DFT results

crystal  symmetry  functional  result
triclinic AsSO$_{5}$  P$\bar{1}$, #2  r²SCAN with spin–orbit coupling  r2SCAN+SOC band gap 2.17 eV
cubic ScMnPdPt  F$\bar{4}$3m, #216  r2SCAN  unscreened intraband plasma energy 6.04 eV; lowest plasmon energy 11.35 eV; Q$_{LSP}$ (−ε′/ε″) at 633 nm 0.55; fraction of incident sunlight absorbed by an opaque specimen 36 %; luminous transmittance of a 10 nm thick film 49 %; average interband contribution to Im(ε) in the 800–2500 nm range 31